Calculated properties

La2RhGa (space group P21/m), (001) face, La termination above Ga by r2SCAN meta-GGA -> tensile surface stress τ averaged over in-plane directions 0.9 N/m
Sn5Te6 (space group R-3m), (10-11) face, a half layer of Sn termination above Te, Te, Sn, Te and Sn by r2SCAN+rVV10 -> tensile surface stress τ averaged over in-plane directions 0.6 N/m
MgHg4S5 (space group I-4m2), (1110) surface, ending in MgHg4S5 over MgHg4S5 by r2SCAN+rVV10 -> tensile surface stress τ averaged over in-plane directions 0.2 N/m
ordered Mg0.5Zn1.5Hf (space group P4/mmm), (101) face, HfZn termination above MgZn by r2SCAN meta-GGA -> tensile surface stress τ averaged over in-plane directions 1.4 N/m
rocksalt scandium bismuthide, (110) face, a half layer of ScBi termination above ScBi by r2SCAN+rVV10 -> tensile surface stress τ averaged over in-plane directions 0.8 N/m
SrAgAl6 (space group P4/mmm), (102) face, Al termination above Al and Al by r2SCAN meta-GGA -> tensile surface stress τ averaged over in-plane directions 0.6 N/m
LuBiO4 (space group C2/c), (110) face, O termination above Bi by r2SCAN meta-GGA -> tensile surface stress τ averaged over in-plane directions -1.3 N/m
V5Se4 (space group C2/m), (100) surface, ending in Se over V by r2SCAN meta-GGA -> tensile surface stress τ averaged over in-plane directions 0.3 N/m
Pr5B2C5 (space group P4/ncc), (001) surface, ending in Pr4C over 4 C by r2SCAN meta-GGA -> tensile surface stress τ averaged over in-plane directions 3.0 N/m
PdSe2 (space group C2/c), (001) surface, ending in Se over Pd by r2SCAN meta-GGA -> tensile surface stress τ averaged over in-plane directions 0.7 N/m
CuPSe (space group Pnma), (010) face, CuPSe termination above CuPSe by r2SCAN meta-GGA -> tensile surface stress τ averaged over in-plane directions 0.8 N/m
Ti5O2 (space group C2/c), (301) face, Ti5O2 termination above Ti5O2 by r2SCAN meta-GGA -> tensile surface stress τ averaged over in-plane directions 1.4 N/m
marcasite-type ruthenium dinitride, (101) face, N termination above Ru by r2SCAN meta-GGA -> tensile surface stress τ averaged over in-plane directions 0.5 N/m
Fe5Pt (space group Cmmm), (110) face, a half layer of Fe termination above Fe and Fe by r2SCAN meta-GGA -> tensile surface stress τ averaged over in-plane directions 0.5 N/m
LiIrB (space group Fddd), (011) face, a half layer of Li termination above Ir by r2SCAN meta-GGA -> tensile surface stress τ averaged over in-plane directions 1.2 N/m
Ag2BeSnTe4 (space group I-42m), (001) face, a half layer of Ag termination above 2 Te by r2SCAN+rVV10 -> tensile surface stress τ averaged over in-plane directions -0.2 N/m